r2SCAN on HSE06 geometries predicts that Al on Zr's site next to N on O's site in monoclinic ZrO2 (P21/c) (charge +3, spin 1/2, on the O site with 3 Zr at a mean 2.09 Å, about C1 symmetry, nucleus: O with 1 N at 1.30 Å and 2 Zr at 2.18 to 2.40 Å, 1.3 Å from the atom with the most spin) has a ¹⁷O quadrupole coupling constant of -11.5 MHz and a N↑ − N↓ in the atom's Voronoi cell of 0.233 electrons. r2SCAN on HSE06 geometries predicts that Be<sub>Ga</sub>–In<sub>Ga</sub> in beta-gallium(III) oxide (charge 0, spin 1/2, on the Ga site with 4 O at a mean 1.84 Å and the Ga site with 6 O at a mean 2.00 Å, about C1 symmetry, nucleus: O with 3 Ga at 1.85 to 1.94 Å, 2.77 Å from the atom with the most spin) has a ¹⁷O quadrupole coupling constant of 6.71 MHz and a N↑ − N↓ in the atom's Voronoi cell of 0.022 electrons. r2SCAN on HSE06 geometries predicts that Mo<sub>In</sub>–V<sub>In</sub> in bixbyite indium(III) oxide (#206) (charge +1, spin 1/2, on the In site with 6 O at a mean 2.18 Å and the In site with 6 O at a mean 2.19 Å, about C1 symmetry, nucleus: O with 4 In at 2.16 to 2.22 Å, 2.66 Å from the atom with the most spin) (remark: this charge is never the stable one; the sign means little, as η is near 1) has a ¹⁷O quadrupole coupling constant of -1.53 MHz. PBEsol on HSE06 geometries predicts that Mg<sub>Ti</sub>–V<sub>O</sub> in rutile titania (charge +1, spin 1/2, about C1 symmetry, nucleus: O with 3 Ti at 1.92 to 2.10 Å, 2.59 Å from the atom with the most spin) (remark: this charge is never the stable one; the sign means little, as η is near 1) has a ¹⁷O quadrupole coupling constant of -1.28 MHz. r2SCAN on HSE06 geometries predicts that the Ti<sub>Hf</sub> defect in hafnon (hafnium orthosilicate) (charge -2, spin 1, about Cs symmetry, nucleus: O with 1 Si at 1.60 Å, 1 Hf at 2.12 Å and 1 Ti at 2.12 Å, 2.12 Å from the atom with the most spin) has a ¹⁷O quadrupole coupling constant of -2.52 MHz and a N↑ − N↓ in the atom's Voronoi cell of 0.041 electrons. r2SCAN on HSE06 geometries gives the Mo<sub>i</sub> defect in α-aluminum oxide (charge +1, spin 1/2, about Ci symmetry, nucleus: O with 4 Al at 1.87 to 2.17 Å and 1 Mo at 2.12 Å, 2.12 Å from the atom with the most spin, mean of 2 alike) a ¹⁷O quadrupole coupling constant of -1.13 MHz and a N↑ − N↓ in the atom's Voronoi cell of 0.045 electrons. r2SCAN on HSE06 geometries predicts that In<sub>Hf</sub>–Sn<sub>Hf</sub> in m-hafnia (charge 0, spin 1/2, about C1 symmetry, nucleus: O with 2 Hf at 2.01 to 2.04 Å and 1 In at 2.20 Å, 2.8 Å from the atom with the most spin) (remark: a lower, rearranged state exists) has a ¹⁷O quadrupole coupling constant of 0.54 MHz and a N↑ − N↓ in the atom's Voronoi cell of 0.045 electrons. r2SCAN on HSE06 geometries predicts that O on As's site next to Si on As's site in zinc-blende GaAs (F-43m) (charge -1, spin 1/2, about C1 symmetry, nucleus: O with 3 Ga at 1.98 to 2.04 Å, part of the defect, 3.05 Å from the atom with the most spin) (remark: this charge is never the stable one) has a ¹⁷O quadrupole coupling constant of 6.78 MHz and a N↑ − N↓ in the atom's Voronoi cell of 0.083 electrons. r2SCAN on HSE06 geometries gives the Ti<sub>Mg</sub> defect in MgO (magnesia) (charge 0, spin 1, about C2h symmetry, nucleus: O with 5 Mg at 2.03 to 2.10 Å and 1 Ti at 2.19 Å, 2.19 Å from the atom with the most spin, mean of 2 alike) a ¹⁷O quadrupole coupling constant of -0.20 MHz and a N↑ − N↓ in the atom's Voronoi cell of 0.059 electrons. r2SCAN on HSE06 geometries gives the Fe<sub>La</sub> defect in hexagonal lanthana (#164) (charge +1, spin 3, about Cs symmetry, nucleus: O with 1 Fe at 1.92 Å and 3 La at 2.37 Å, 1.92 Å from the atom with the most spin) a ¹⁷O quadrupole coupling constant of -2.17 MHz and a N↑ − N↓ in the atom's Voronoi cell of 0.208 electrons. r2SCAN on HSE06 geometries predicts that S on O's site in α-quartz GeO2 (P3121) (charge +1, spin 1/2, about C1 symmetry, nucleus: O with 2 Ge at 1.74 to 1.75 Å, 2.94 Å from the atom with the most spin) (remark: a lower, rearranged state exists) has a ¹⁷O quadrupole coupling constant of -7.30 MHz and a N↑ − N↓ in the atom's Voronoi cell of 0.028 electrons. r2SCAN on HSE06 geometries gives Cu on Y's site in cubic Y2O3 (Ia-3) (charge -1, spin 1/2, on the Y site with 6 O at a mean 2.28 Å, about C1 symmetry, nucleus: O with 1 Cu at 2.07 Å and 3 Y at 2.28 to 2.37 Å, 2.07 Å from the atom with the most spin, mean of 2 alike) a ¹⁷O quadrupole coupling constant of -3.55 MHz and a N↑ − N↓ in the atom's Voronoi cell of 0.085 electrons. r2SCAN on HSE06 geometries predicts that the Ag<sub>Hf</sub> defect in HfZrO<sub>4</sub> (HZO) (#7) (polar orthorhombic phase, Hf and Zr in alternate (001) planes, charge 0, spin 1/2, about C1 symmetry, nucleus: O with 2 Zr at 2.09 to 2.10 Å, 1 O at 2.20 Å, 1 Ag at 2.53 Å and 1 Hf at 2.69 Å, with the most spin) has a ¹⁷O quadrupole coupling constant of -8.88 MHz and a N↑ − N↓ in the atom's Voronoi cell of 0.523 electrons. r2SCAN on HSE06 geometries gives Hf on Si's site next to interstitial Li in alpha-quartz SiO2 (P3221) (charge 0, spin 1/2, about C2 symmetry, nucleus: O with 2 Si at 1.60 to 1.62 Å, 4.03 Å from the atom with the most spin, mean of 2 alike) (remark: this charge is never the stable one) a ¹⁷O quadrupole coupling constant of -4.88 MHz and a N↑ − N↓ in the atom's Voronoi cell of 0.007 electrons.